DFT results

C10H18AgN3O6 (P-1) was studied in DFT-HSE06, where its calculated band gap equals 2.00 eV.
Pr2H2SeS (P-3m1) was studied in DFT-HSE06 (remark: 4f levels left out), where its calculated band gap equals 2.78 eV.